Calculated properties

According to DFT (PBEsol), ordered W₀.₇₅Mo₀.₂₅O₃ (#123) has an isotropic shear modulus μ (Hill approximation) of 127.4 GPa, a Young's modulus (Voigt–Reuss–Hill average) of 324.9 GPa, an elastic modulus C11 of 628.7 GPa, an elastic modulus C12 of 47.25 GPa and an elastic modulus C13 of 46.24 GPa.